DFT results

Co4NiPtGa6 intermetallic [I4/mmm, No. 139] was studied in DFT-r2SCAN, where its mean density of states in a window of roughly ±0.4 eV centred on EF equals 0.381 states/eV per atom and its maximum zone-centre vibrational frequency of the computational cell equals 287.3 cm⁻¹. Within revTPSS, copper germanium telluride [P31m, No. 157] is found to have a mean density of states in a window of roughly ±0.4 eV centred on EF of 0.469 states/eV per atom. Within DFT-PBEsol, In4Ni4BiSb3 (indium nickel bismuth antimonide) [P-43m, No. 215] is found to have a mean density of states in a window of roughly ±0.4 eV centred on EF of 0.428 states/eV per atom, a maximum zone-centre vibrational frequency of the computational cell of 186.6 cm⁻¹ and a mixing energy relative to InNiSb and InNiBi in the F-43m structure of 1.581 meV atom⁻¹. Pb3W2N6 (lead tungsten nitride) [I4/mmm, No. 139] was studied in OFR2, where its mean density of states in a window of roughly ±0.4 eV centred on EF equals 0.105 states/eV per atom.